First-principles data

According to WC, a (001) slab of MnFe2CoNi2 (space group P2/m) (6.1 Å film) has a work function of 4.75 eV.
According to PBEsol, a (010) slab of NbMnP (space group Pnma) (5.4 Å film) has a density of states within about 0.2 eV of the Fermi level of 0.978 states/eV per atom, a spin polarisation near the Fermi level of -12.28 % and a largest spin moment on one atom of 2.686 μB.
At the PBE level, a (110) slab of Ba2PtH6 (space group Cmce) (10.9 Å film) shows an electron affinity of 1.63 eV.
At the r2SCAN level, LaNiBN (space group P4/nmm) shows a density of states within about 0.4 eV of the Fermi level of 0.403 states/eV per atom.
According to r2SCAN, CsCl-type YRh (remark: doubtful: the k-mesh, or the interpolation on it, may be too coarse) has a density of states within about 0.4 eV of the Fermi level of 0.480 states/eV per atom.
At the PET-OMAD-S (machine-learned potential) level, Li3Al2 (space group R-3m) shows a volume of 15.9 Å³ per atom.
According to HSE03, a (11-20) slab of CdHgSSe (space group R3m) (8.5 Å film) has an ionization energy of 6.05 eV.
According to EAM (force field), a (001) slab of PdAu4 (space group C2/m) (18.0 Å film) has a surface energy of 1.14 J/m².